Simulation summary

r2SCAN+rVV10 gives Ru single atom + 2 V_S (adjacent, both top layer) in free-standing 1H-MoS2 monolayer (remark: not checked against measurements; from below, a trap on the path costs more to leave) a permeation barrier through the sheet from the upper side, relative to the adsorption site where the atom lands of 3.05 eV and a permeation barrier through the sheet from the lower side, relative to the adsorption site where the atom lands of 1.00 eV.
rev-vdW-DF2 on r2SCAN+rVV10 geometries gives one gold atom on free-standing monolayer 1H-WSe2 with one tungsten vacancy (remark: not checked against measurements; from below, a trap on the path costs more to leave; leaving the opening costs more; this method shows no barrier at that structure) a permeation barrier through the sheet from the upper side, relative to the adsorption site where the atom lands of -0.03 eV and a permeation barrier through the sheet from the lower side, relative to the adsorption site where the atom lands of -0.03 eV.
RPBE on r2SCAN+rVV10 geometries gives one Rh atom on free-standing monolayer 1T-TiS2 with two S vacancies, one in each face and as close as they can be (remark: not checked against measurements; the empty opening is metastable; a trap on the path costs more to leave; assumes that the spin changes freely) a penetration barrier through the sheet from the landing site of 0.45 eV.
RPBE on r2SCAN+rVV10 geometries gives single Ta atom on freestanding 1T-HfSe2 monolayer with two Se vacancies at nearest sites on opposite faces (remark: not checked against measurements; the empty opening is metastable) a penetration barrier through the sheet from the landing site of 1.38 eV.
RPBE on r2SCAN+rVV10 geometries predicts that Li (single atom) / free-standing pristine hexagonal SiO2 bilayer (remark: not checked against measurements) has a penetration barrier through the sheet from the landing site of 0.60 eV.
rev-vdW-DF2 on r2SCAN+rVV10 geometries predicts that one Y atom on free-standing monolayer 1H-MoS2 with three empty S columns about one ring (remark: not checked against measurements; leaving the opening costs more) has a penetration barrier through the sheet from the landing site of 3.11 eV.
HSE06+rVV10 on r2SCAN+rVV10 geometries gives one bismuth atom on free-standing monolayer 1H-MoTe2 with one molybdenum vacancy (remark: not checked against measurements; a trap on the path costs more to leave; leaving the opening costs more) a penetration barrier through the sheet from the landing site of 1.11 eV.
rev-vdW-DF2 on r2SCAN+rVV10 geometries gives free-standing monolayer h-BN with a four-atom hole (one N and its three neighbours) whose 6 rim atoms each carry one H, plus one adsorbed K atom (remark: not checked against measurements) a penetration barrier through the sheet from the landing site of 1.60 eV.
RPBE on r2SCAN+rVV10 geometries predicts that one Pd atom on free-standing graphene with a six-atom hole (one ring) whose 6 rim atoms each carry one H (remark: not checked against measurements) has a penetration barrier through the sheet from the landing site of 0.96 eV.
r2SCAN+rVV10 predicts that single Zr atom on freestanding graphene containing a V6 pore (one missing hexagon) (remark: not checked against measurements; the atom falls into the opening, which then holds it; leaving the opening costs more) has a penetration barrier through the sheet from the landing site of 0.00 eV.
rev-vdW-DF2 on r2SCAN+rVV10 geometries predicts that one Pd atom on free-standing pristine monolayer WSe2 in the 1H phase, under 6% biaxial tension (remark: not checked against measurements; assumes that the spin changes freely) has a penetration barrier through the sheet from the landing site of 1.57 eV.
RPBE on r2SCAN+rVV10 geometries gives Zn single atom on defective free-standing graphene with one C vacancy (remark: not checked against measurements) a penetration barrier through the sheet from the landing site of 1.99 eV.